Calculated properties

| crystal | system | theory | result |
|---|---|---|---|
| Sn5 cluster adsorbed on clean TiC(100) | most stable 3D or vertical isomer | r²SCAN+rVV10 | shortest Sn-Sn distance within the cluster 2.95 Å; shortest distance to a surface C atom 2.24 Å; net Bader charge on the cluster 0.81 e; net Hirshfeld spin moment on the cluster 0.0 μB; adhesion energy against the free cluster frozen in this shape (positive if bound) 7.58 eV |
| a 3-atom Sn cluster on bare NiAl(110) | lowest flat-lying form | r²SCAN+rVV10 | shortest Sn-Sn distance within the cluster 3.12 Å; shortest distance to a surface Ni atom 2.56 Å; net Bader charge on the cluster 0.29 e; net Hirshfeld spin moment on the cluster 0.0 μB; adhesion energy against the free cluster frozen in this shape (positive if bound) 8.30 eV |
| Sn_3/1T-SnS2 (monolayer) | lowest-energy flat-lying configuration | r²SCAN+rVV10 | shortest Sn-Sn distance within the cluster 3.02 Å; shortest distance to a surface S atom 2.51 Å; net Bader charge on the cluster 1.57 e; net Hirshfeld spin moment on the cluster 0.0 μB; adhesion energy against the free cluster frozen in this shape (positive if bound) 3.03 eV |